DFT results

When SrSc3As3 (space group R3m) is calculated with r2SCAN, the density is 4.37 g/cm³, the energy above competing phases is 131 meV/atom, the cohesive energy is 4.50 eV/atom and the states at Fermi level is 0.69 per eV per atom.
When ThCoSn (space group P4/nmm) is calculated with r2SCAN, the density is 9.70 g/cm³, the energy above competing phases is -13 meV/atom, the cohesive energy is 5.09 eV/atom and the states at Fermi level is 0.45 per eV per atom.
We ran r²SCAN+rVV10 on trigonal Mg3As2 and found that its density is 3.52 g/cm³, its energy above competing phases is 20 meV/atom and its cohesive energy is 3.07 eV/atom. When Mg3As2 (phase not stated) is measured, the density is 3.148 g/cm³ (298 K).
We ran r²SCAN+rVV10 on CuSc2Te2F4 (space group Cmcm) and found that its density is 4.53 g/cm³, its energy above competing phases is 44 meV/atom, its cohesive energy is 5.12 eV/atom and its states at Fermi level is 0.19 per eV per atom.
We ran r2SCAN on GdHfB4 (space group P6/mmm) and found that its density is 9.48 g/cm³, its energy above competing phases is 10 meV/atom, its cohesive energy is 6.67 eV/atom and its states at Fermi level is 0.19 per eV per atom.
We ran r2SCAN on Hf3O (space group R-3c) and found that its density is 13.36 g/cm³, its energy above competing phases is 6 meV/atom, its cohesive energy is 6.94 eV/atom and its states at Fermi level is 0.25 per eV per atom.
When CaNiAu5As3 (space group Pmn2_1) is calculated with r2SCAN, the density is 11.58 g/cm³, the energy above competing phases is 65 meV/atom, the cohesive energy is 3.56 eV/atom and the states at Fermi level is 0.31 per eV per atom.
When MgGaAt5 (space group P-3m1) is calculated with r²SCAN+rVV10, the density is 5.65 g/cm³, the energy above competing phases is 204 meV/atom and the states at Fermi level is 0.27 per eV per atom.
When FeZrF7 (space group Fddd) is calculated with r²SCAN+U+rVV10, the density is 4.06 g/cm³ and the energy above competing phases is 24 meV/atom.
When Mg3FeInN4 (space group P2/m) is calculated with r2SCAN, the density is 4.56 g/cm³ and the cohesive energy is 4.03 eV/atom.
When Hf2WO7 (space group P2_1/c) (NSP calculation) is calculated with r²SCAN+rVV10, the density is 8.91 g/cm³ and the cohesive energy is 7.38 eV/atom.
We ran r²SCAN+rVV10 on In5BiSe (space group P-1) and found that its density is 7.47 g/cm³, its energy above competing phases is 30 meV/atom, its cohesive energy is 2.81 eV/atom and its states at Fermi level is 0.36 per eV per atom.